First-principles data

compound  case  theory  remark  activation energy of the vacancy hop relative to Ni's own (barrier difference less binding) [eV]
substitutional Zn on the Ni site in amorphous Ni55W45  site average  r²SCAN  this method missed its lab check; a learned potential made the glass; some hops end in hardly any well; only 1 site gave a value; sites were chosen for an easy hop of the host's atom  0.12
substitutional Pd on the Ni site in amorphous Ni55W45  site average  r²SCAN  this method missed its lab check; a learned potential made the glass; some hops end in hardly any well; only 2 sites gave a value; sites were chosen for an easy hop of the host's atom  -0.10